Task: estimate the DFT (r2SCAN) result for cubic Ga7Pd3 (Im-3m).
Answer: density 7.92 g/cm³, energy above competing phases -14 meV/atom, cohesive energy 3.64 eV/atom and states at Fermi level 0.20 per eV per atom

Q: What does DFT (r2SCAN) give for monoclinic BeLiN (P21/c)?
A: The density is 2.10 g/cm³, the energy above competing phases is 46 meV/atom and the cohesive energy is 4.34 eV/atom.

Q: What does r2SCAN+rVV10 give for orthorhombic CsHICl (Pbcm)?
A: The density is 3.51 g/cm³, the energy above competing phases is 16 meV/atom and the cohesive energy is 2.69 eV/atom.

Task: estimate the r2SCAN+rVV10 result for trigonal cesium nonachlorodibismuthate (Cs3Bi2Cl9) (P-3m1).
Answer: density 4.08 g/cm³, energy above competing phases -10 meV/atom and cohesive energy 3.17 eV/atom
Experimentally, Cs3Bi2Cl9 (Pnma) has a density of 3.848 g/cm³ (298 K).

Q: What does optB86b-vdW give for rhombohedral WNb3S8 (R3m)?
A: The density is 5.27 g/cm³, the energy above competing phases is 15 meV/atom and the states at Fermi level is 0.66 per eV per atom.

Task: estimate the DFT (r2SCAN) result for orthorhombic Sc4CS3 (Cmmm).
Answer: density 3.61 g/cm³, energy above competing phases 9 meV/atom and states at Fermi level 0.31 per eV per atom

Q: What does DFT (r2SCAN) give for cubic Rh2CoMg (Fm-3m)?
A: The density is 8.72 g/cm³, the cohesive energy is 4.54 eV/atom and the states at Fermi level is 0.949 per eV per atom.

Q: What does DFT (r2SCAN) give for tetragonal Pd4RbSi4 (I4/m)?
A: The density is 6.31 g/cm³, the energy above competing phases is -19 meV/atom, the cohesive energy is 4.48 eV/atom and the states at Fermi level is 0.13 per eV per atom.

Q: What does r2SCAN+rVV10 give for HP3-silicon(IV) sulfide?
A: The density is 2.35 g/cm³ and the cohesive energy is 4.40 eV/atom.
When SiS2 (Ibam) is measured, the cohesive energy is 4.21 eV per atom (heats of formation). When SiS2 (orthorhombic, Ibam) is measured, the density is 2.04 g/cm³.

Task: estimate the r2SCAN+rVV10 result for Cs2CeS3 (Cmc21).
Answer: density 3.77 g/cm³, energy above competing phases 63 meV/atom and cohesive energy 4.27 eV/atom

Q: What does r2SCAN+rVV10 give for tetragonal CuCaGe (P4/nmm)?
A: The density is 4.97 g/cm³, the cohesive energy is 3.96 eV/atom and the states at Fermi level is 0.486 per eV per atom.

Task: estimate the r2SCAN+rVV10 result for orthorhombic AgLiTe (Pnma).
Answer: density 6.05 g/cm³, energy above competing phases 32 meV/atom and cohesive energy 3.03 eV/atom

Task: estimate the r2SCAN+rVV10 result for Lu2Al (Pnma).
Answer: density 8.77 g/cm³, energy above competing phases -27 meV/atom, cohesive energy 4.64 eV/atom and states at Fermi level 0.65 per eV per atom

Task: estimate the r2SCAN+rVV10 result for tetragonal ordered FrBaAs0.5P0.5 (P4mm).
Answer: density 5.24 g/cm³ and energy above competing phases 39 meV/atom

Task: estimate the r2SCAN+rVV10 result for trigonal MgY2CBr4 (P-3m1).
Answer: density 4.50 g/cm³, energy above competing phases 2 meV/atom and cohesive energy 4.63 eV/atom

Q: What does DFT (r2SCAN) give for orthorhombic Nb2MgO4 (Pnnm)?
A: The density is 5.83 g/cm³, the energy above competing phases is -10 meV/atom and the cohesive energy is 6.46 eV/atom.

Task: estimate the DFT (r2SCAN) result for hexagonal Pd3KAs4 (P6/mmm).
Answer: density 5.30 g/cm³, cohesive energy 3.35 eV/atom and states at Fermi level 0.40 per eV per atom

Q: What does DFT (r2SCAN) give for hexagonal ordered Hf0.5Zr0.5AuGa (P-6m2)?
A: The density is 12.12 g/cm³, the energy above competing phases is -14 meV/atom, the cohesive energy is 4.74 eV/atom and the states at Fermi level is 0.29 per eV per atom.

Task: estimate the r2SCAN+rVV10 result for rhombohedral BaRaNH (R-3m).
Answer: density 6.52 g/cm³ and cohesive energy 3.38 eV/atom

Task: estimate the DFT (r2SCAN) result for cubic actinium dihydride (AcH2) (Fm-3m).
Answer: density 7.34 g/cm³, energy above competing phases -12 meV/atom, cohesive energy 3.42 eV/atom and states at Fermi level 0.29 per eV per atom
As measured, AcH2 (Fm-3m) has a density of 8.35 g/cm³ (298 K).

Q: What does DFT (r2SCAN) give for rhombohedral Sn3BaLi (R-3m)?
A: The density is 5.33 g/cm³, the energy above competing phases is 27 meV/atom, the cohesive energy is 3.20 eV/atom and the states at Fermi level is 0.04 per eV per atom.

Q: What does DFT (r2SCAN) give for tetragonal Ag2Ba3 (I4/mmm)?
A: The density is 5.22 g/cm³, the cohesive energy is 2.56 eV/atom and the states at Fermi level is 0.969 per eV per atom.

Q: What does DFT (r2SCAN) give for Ti5CuSb2 (I4/mcm)?
A: The density is 6.54 g/cm³, the energy above competing phases is 19 meV/atom, the cohesive energy is 4.48 eV/atom and the states at Fermi level is 0.94 per eV per atom.

Task: estimate the DFT (r2SCAN) result for orthorhombic Ga5Ni2Sr (Immm).
Answer: density 6.70 g/cm³, energy above competing phases 29 meV/atom, cohesive energy 3.63 eV/atom and states at Fermi level 0.26 per eV per atom